At the r²SCAN level, MoCr3Ga2C2 in P3m1, No. 156 shows a R at λ = 450 nm of 48 %, a R at λ = 550 nm of 53 %, a R at λ = 633 nm of 50 % and a R at λ = 650 nm of 49 %.
At the HSE06 level, Ba2GeSb2 in P2_1/c, No. 14 shows a calculated Eg (direct) of 0.92 eV, a calculated Eg (with SOC) of 0.65 eV and a calculated spin-orbit-corrected direct band-gap energy of 0.88 eV.
At the r²SCAN level, BaMgAl in C2/m shows a Ba 5d projected DOS at the Fermi level (states/eV per Ba atom) of 0.86 and an Al 3p projected DOS at the Fermi level (states/eV per Al atom) of 0.65.
According to r2SCAN+rVV10, BaAsS3 in P21/c has an elastic constant C46 of -4.4 GPa.
At the r2SCAN+rVV10 level, FeNbTe2 in P2_1/c, No. 14 shows an elastic constant C44 of 43.3 GPa, an elastic constant C55 of 15.2 GPa, an elastic constant C66 of 1.2 GPa, an elastic constant C15 of -0.4 GPa, an elastic constant C25 of 1.8 GPa and an elastic constant C35 of -2.1 GPa.
At the r²SCAN level, Y2NiPt in Pmc2_1, No. 26 shows a bulk elastic modulus of 96 GPa.
According to r²SCAN, BiInTa2O8 in P-1, No. 2 has a shear elastic modulus of 69.4 GPa, a Young's modulus E of 180 GPa, a Poisson's ratio (μ) of 0.30, a mass per unit volume of 8.83 g/cm³, a K of 146 GPa and a universal anisotropy index (5G_V/GR + KV/KR − 6) of 0.28.
At the r2SCAN+rVV10 level, CsK2Na3Br6 in C2/m, No. 12 shows a mean atoms-in-molecules (AIM) charge on Cs of 0.80 e, a mean atoms-in-molecules (AIM) charge on K of 0.84 e, a mean atoms-in-molecules (AIM) charge on Na of 0.88 e and a mean atoms-in-molecules (AIM) charge on Br of -0.85 e.